Computed values

## Rh<sub>6</sub>Al<sub>6</sub>SiGe<sub>2</sub> in R-3
HSE06 results
formation energy from the elements: -0.91 eV atom⁻¹

## Zr<sub>6</sub>TeSe<sub>5</sub> in P-62m
LDA results
remark: doubtful: it includes the strain energy of another functional's geometry
formation energy from the elements: -1.33 eV atom⁻¹

## NbFe4Pt5 in P4/mmm
r2SCAN results
formation energy from the elements: -0.41 eV atom⁻¹

## YZrBi in I4/mmm
SevenNet-0 (machine-learned potential) results
formation energy from the elements: -0.56 eV atom⁻¹